- In₃Ga₃Bi in R3̄: r²SCAN unscreened plasma energy of free electrons 6.27 eV, least unscreened plasma energy over polarisations 6.04 eV, lowest plasmon 12.19 eV, plasmonic quality −ε1/ε2 at 633 nm 1.2, sunlight absorbed by an opaque piece 16 %, daylight through a 10 nm film 12 %
- BiAsN in C2/m: r²SCAN shifted to the HSE06 gap+SOC (remark: The value of refractive_index_at_long_wavelengths lies beyond what a crystal can have, so it's doubtful) onset of direct absorption at 10 per μm 0.40 eV, direct absorption at 589 nm 78 per μm, efficiency of an ideal solar cell 0.5 μm thick by direct absorption 2.9 %
- ZrPd₃ in P6₃/mmc: r²SCAN interband ε2 (3 eV) 23, interband ε2 (5 eV) 10
- HgZnSe2 in Pnma: r²SCAN+rVV10 energy of formation -0.39 eV per atom
- CaPd6Sb4 in P-6m2: r²SCAN energy of formation -0.57 eV per atom
- ZrNi₄B in P6/mmm: r²SCAN mean Bader charge (Zr) 1.75 e, mean Bader charge (Ni) -0.36 e, mean Bader charge (B) -0.32 e
- Y₆RuSe₅ in C2/m: r²SCAN volume 24.8 Å³ per atom
- PdAu7In4 in P-1: r²SCAN states at the Fermi level per eV per atom of its element (Pd 4d) 0.24, states at the Fermi level per eV per atom of its element (Au 5d) 0.083, states at the Fermi level per eV per atom of its element (In 5s) 0.12, states at the Fermi level per eV per atom of its element (In 5p) 0.40